scalar-relativistic r2SCAN predicts that an isolated pair of neutral B and Al atoms (lowest electronic state found, spin-unrestricted) (remark: spin-contaminated, so the true ground state's may differ) has a twice the total spin projection (2S_z) at 1.3 Å of 2, a twice the total spin projection (2S_z) at 1.4 Å of 2, a twice the total spin projection (2S_z) at 1.5 Å of 2, a twice the total spin projection (2S_z) at 1.6 Å of 2 and a twice the total spin projection (2S_z) at 1.8 Å of 2.

scalar-relativistic r2SCAN gives an isolated pair of neutral Os and Pb atoms (lowest electronic state found, spin-unrestricted) (remark: spin-contaminated, so the true ground state's may differ) a twice the total spin projection (2S_z) at 0.45 Å of 2 and a twice the total spin projection (2S_z) at 2.4 Å of 2.

scalar-relativistic r2SCAN gives a neutral Ba atom interacting with a neutral Hf atom in vacuum (lowest-energy state found, separate α and β spatial orbitals) (remark: spin-contaminated, so the true ground state's may differ) a twice the total spin projection (2S_z) at 0.6 Å of 0.00 and a twice the total spin projection (2S_z) at 0.7 Å of 0.00.

scalar-relativistic r2SCAN predicts that a neutral In atom interacting with a neutral La atom in vacuum (lowest-energy state found, separate α and β spatial orbitals) has a twice the total spin projection (2S_z) at 0.9 Å of 4, a twice the total spin projection (2S_z) at 1 Å of 0.00, a twice the total spin projection (2S_z) at 1.1 Å of 0.00, a twice the total spin projection (2S_z) at 1.2 Å of 0.00, a twice the total spin projection (2S_z) at 1.3 Å of 0.00 and a twice the total spin projection (2S_z) at 1.4 Å of 0.00.

scalar-relativistic Hartree-Fock predicts that an isolated pair of neutral Sn and Ta atoms (lowest electronic state found, spin-unrestricted) (remark: unlike r2SCAN's) has a twice the total spin projection (2S_z) at 0.6 Å of 3, a twice the total spin projection (2S_z) at 1.1 Å of 3, a twice the total spin projection (2S_z) at 1.8 Å of 3, a twice the total spin projection (2S_z) at 2 Å of 3, a twice the total spin projection (2S_z) at 2.2 Å of 3 and a twice the total spin projection (2S_z) at 2.4 Å of 5.

scalar-relativistic Hartree-Fock gives a neutral Si atom interacting with a neutral W atom in vacuum (lowest-energy state found, separate α and β spatial orbitals) (remark: unlike r2SCAN's) a twice the total spin projection (2S_z) at 0.45 Å of 2, a twice the total spin projection (2S_z) at 1.2 Å of 4 and a twice the total spin projection (2S_z) at 2 Å of 4.

scalar-relativistic r2SCAN predicts that a neutral Rb atom interacting with a neutral I atom in vacuum (lowest-energy state found, separate α and β spatial orbitals) has a twice the total spin projection (2S_z) at 1.3 Å of 2, a twice the total spin projection (2S_z) at 1.4 Å of 2, a twice the total spin projection (2S_z) at 1.5 Å of 0.00, a twice the total spin projection (2S_z) at 1.6 Å of 0.00, a twice the total spin projection (2S_z) at 1.8 Å of 0.00 and a twice the total spin projection (2S_z) at 2 Å of 0.00.

scalar-relativistic r2SCAN predicts that an isolated pair of neutral Zr and I atoms (lowest electronic state found, spin-unrestricted) has a twice the total spin projection (2S_z) at 0.8 Å of 1, a twice the total spin projection (2S_z) at 0.9 Å of 1, a twice the total spin projection (2S_z) at 1 Å of 1, a twice the total spin projection (2S_z) at 1.1 Å of 1, a twice the total spin projection (2S_z) at 1.2 Å of 1 and a twice the total spin projection (2S_z) at 1.3 Å of 1.

scalar-relativistic LDA predicts that a neutral P atom interacting with a neutral Cl atom in vacuum (lowest-energy state found, separate α and β spatial orbitals) (remark: unlike r2SCAN's) has a twice the total spin projection (2S_z) at 0.4 Å of 2, a twice the total spin projection (2S_z) at 0.45 Å of 2, a twice the total spin projection (2S_z) at 0.5 Å of 2, a twice the total spin projection (2S_z) at 0.6 Å of 2 and a twice the total spin projection (2S_z) at 0.7 Å of 2.

scalar-relativistic LDA predicts that a neutral Ca atom interacting with a neutral Ta atom in vacuum (lowest-energy state found, separate α and β spatial orbitals) (remark: unlike r2SCAN's) has a twice the total spin projection (2S_z) at 1.6 Å of 1 and a twice the total spin projection (2S_z) at 1.8 Å of 1.

scalar-relativistic r2SCAN gives a neutral Ga atom interacting with a neutral Sb atom in vacuum (lowest-energy state found, separate α and β spatial orbitals) a twice the total spin projection (2S_z) at 0.8 Å of 0.00, a twice the total spin projection (2S_z) at 0.9 Å of 0.00, a twice the total spin projection (2S_z) at 1 Å of 0.00, a twice the total spin projection (2S_z) at 1.1 Å of 0.00, a twice the total spin projection (2S_z) at 1.2 Å of 0.00 and a twice the total spin projection (2S_z) at 1.3 Å of 0.00.

scalar-relativistic r2SCAN gives the Sb + Sb system (two neutral atoms in free space) (lowest-energy state found, separate α and β spatial orbitals) a twice the total spin projection (2S_z) at 2.4 Å of 0.00.

scalar-relativistic Hartree-Fock predicts that a neutral Ag atom interacting with a neutral Sn atom in vacuum (lowest-energy state found, separate α and β spatial orbitals) (remark: unlike r2SCAN's) has a twice the total spin projection (2S_z) at 0.4 Å of 3, a twice the total spin projection (2S_z) at 0.7 Å of 3, a twice the total spin projection (2S_z) at 1.8 Å of 3, a twice the total spin projection (2S_z) at 2 Å of 3, a twice the total spin projection (2S_z) at 2.2 Å of 3 and a twice the total spin projection (2S_z) at 2.4 Å of 3.

scalar-relativistic LDA predicts that a neutral Mn atom interacting with a neutral Te atom in vacuum (lowest-energy state found, separate α and β spatial orbitals) (remark: unlike r2SCAN's) has a twice the total spin projection (2S_z) at 0.4 Å of 1, a twice the total spin projection (2S_z) at 1 Å of 1, a twice the total spin projection (2S_z) at 1.2 Å of 1, a twice the total spin projection (2S_z) at 1.3 Å of 3, a twice the total spin projection (2S_z) at 1.5 Å of 3 and a twice the total spin projection (2S_z) at 1.6 Å of 3.

scalar-relativistic MP2 predicts that a neutral Co atom interacting with a neutral Zn atom in vacuum (lowest-energy state found, separate α and β spatial orbitals) (remark: unlike r2SCAN's) has a twice the total spin projection (2S_z) at 0.8 Å of 5.

scalar-relativistic LDA gives an isolated pair of neutral Ar atoms (lowest electronic state found, spin-unrestricted) (remark: unlike r2SCAN's) a twice the total spin projection (2S_z) at 1 Å of 0.00 and a twice the total spin projection (2S_z) at 1.4 Å of 0.00.

scalar-relativistic Hartree-Fock predicts that a neutral Nb atom interacting with a neutral Sn atom in vacuum (lowest-energy state found, separate α and β spatial orbitals) (remark: unlike r2SCAN's) has a twice the total spin projection (2S_z) at 0.45 Å of 5.

scalar-relativistic r2SCAN gives a neutral O atom interacting with a neutral Ru atom in vacuum (lowest-energy state found, separate α and β spatial orbitals) a twice the total spin projection (2S_z) at 0.15 Å of 2, a twice the total spin projection (2S_z) at 0.2 Å of 2, a twice the total spin projection (2S_z) at 0.25 Å of 2, a twice the total spin projection (2S_z) at 0.3 Å of 2, a twice the total spin projection (2S_z) at 0.35 Å of 2 and a twice the total spin projection (2S_z) at 0.4 Å of 2.

scalar-relativistic Hartree-Fock predicts that a neutral B atom interacting with a neutral Ga atom in vacuum (lowest-energy state found, separate α and β spatial orbitals) (remark: unlike r2SCAN's) has a twice the total spin projection (2S_z) at 0.5 Å of 2.

scalar-relativistic r2SCAN gives an isolated pair of neutral Te and Os atoms (lowest electronic state found, spin-unrestricted) a twice the total spin projection (2S_z) at 1 Å of 2, a twice the total spin projection (2S_z) at 1.1 Å of 2, a twice the total spin projection (2S_z) at 1.2 Å of 2, a twice the total spin projection (2S_z) at 1.3 Å of 2, a twice the total spin projection (2S_z) at 1.4 Å of 0.00 and a twice the total spin projection (2S_z) at 1.5 Å of 0.00.

scalar-relativistic LDA predicts that a neutral Se atom interacting with a neutral Pb atom in vacuum (lowest-energy state found, separate α and β spatial orbitals) (remark: unlike r2SCAN's) has a twice the total spin projection (2S_z) at 0.5 Å of 2 and a twice the total spin projection (2S_z) at 0.6 Å of 0.00.

scalar-relativistic MP2 predicts that a neutral F atom interacting with a neutral Ta atom in vacuum (lowest-energy state found, separate α and β spatial orbitals) (remark: unlike r2SCAN's) has a twice the total spin projection (2S_z) at 1.5 Å of 2.

scalar-relativistic r2SCAN gives an isolated pair of neutral Kr and Ir atoms (lowest electronic state found, spin-unrestricted) a twice the total spin projection (2S_z) at 0.35 Å of 3, a twice the total spin projection (2S_z) at 0.4 Å of 1, a twice the total spin projection (2S_z) at 0.45 Å of 1, a twice the total spin projection (2S_z) at 0.5 Å of 1, a twice the total spin projection (2S_z) at 0.6 Å of 1 and a twice the total spin projection (2S_z) at 0.7 Å of 1.

scalar-relativistic r2SCAN predicts that a neutral Na atom interacting with a neutral Sn atom in vacuum (lowest-energy state found, separate α and β spatial orbitals) has a twice the total spin projection (2S_z) at 0.25 Å of 1, a twice the total spin projection (2S_z) at 0.3 Å of 1, a twice the total spin projection (2S_z) at 0.35 Å of 1, a twice the total spin projection (2S_z) at 0.4 Å of 1, a twice the total spin projection (2S_z) at 0.45 Å of 1 and a twice the total spin projection (2S_z) at 0.5 Å of 1.

scalar-relativistic MP2 predicts that a neutral Zr atom interacting with a neutral Ag atom in vacuum (lowest-energy state found, separate α and β spatial orbitals) (remark: unlike r2SCAN's) has a twice the total spin projection (2S_z) at 0.4 Å of 1, a twice the total spin projection (2S_z) at 0.45 Å of 3 and a twice the total spin projection (2S_z) at 0.5 Å of 5.

scalar-relativistic r2SCAN predicts that the free, non-ionized scandium atom (most stable of the spin-unrestricted solutions obtained) has a net number of unpaired spins of 1 and a highest occupied orbital energy of -3.69 eV.

scalar-relativistic r2SCAN gives an isolated pair of neutral Sn and La atoms (lowest electronic state found, spin-unrestricted) (remark: spin-contaminated, so the true ground state's may differ) a twice the total spin projection (2S_z) at 0.6 Å of 1 and a twice the total spin projection (2S_z) at 0.7 Å of 1.

scalar-relativistic r2SCAN predicts that a neutral P atom interacting with a neutral Hf atom in vacuum (lowest-energy state found, separate α and β spatial orbitals) has a twice the total spin projection (2S_z) at 1.2 Å of 3, a twice the total spin projection (2S_z) at 1.6 Å of 1, a twice the total spin projection (2S_z) at 1.8 Å of 1 and a twice the total spin projection (2S_z) at 2 Å of 1.

scalar-relativistic r2SCAN predicts that a neutral C atom interacting with a neutral Br atom in vacuum (lowest-energy state found, separate α and β spatial orbitals) has a twice the total spin projection (2S_z) at 0.4 Å of 3, a twice the total spin projection (2S_z) at 0.45 Å of 3, a twice the total spin projection (2S_z) at 0.5 Å of 3, a twice the total spin projection (2S_z) at 0.6 Å of 3, a twice the total spin projection (2S_z) at 0.7 Å of 3 and a twice the total spin projection (2S_z) at 0.8 Å of 1.

scalar-relativistic r2SCAN predicts that a neutral V atom interacting with a neutral Ta atom in vacuum (lowest-energy state found, separate α and β spatial orbitals) has a twice the total spin projection (2S_z) at 0.3 Å of 2, a twice the total spin projection (2S_z) at 0.35 Å of 2, a twice the total spin projection (2S_z) at 0.4 Å of 0.00, a twice the total spin projection (2S_z) at 0.45 Å of 0.00, a twice the total spin projection (2S_z) at 0.5 Å of 0.00 and a twice the total spin projection (2S_z) at 0.6 Å of 0.00.

scalar-relativistic CCSD(T) gives a neutral Sc atom interacting with a neutral La atom in vacuum (lowest-energy state found, separate α and β spatial orbitals) (remark: unlike r2SCAN's) a twice the total spin projection (2S_z) at 0.45 Å of 2, a twice the total spin projection (2S_z) at 1.8 Å of 0.00 and a twice the total spin projection (2S_z) at 2.4 Å of 0.00.

scalar-relativistic CCSD(T) predicts that a neutral Mn atom interacting with a neutral Sn atom in vacuum (lowest-energy state found, separate α and β spatial orbitals) (remark: unlike r2SCAN's) has a twice the total spin projection (2S_z) at 1.4 Å of 1, a twice the total spin projection (2S_z) at 1.5 Å of 3 and a twice the total spin projection (2S_z) at 1.6 Å of 3.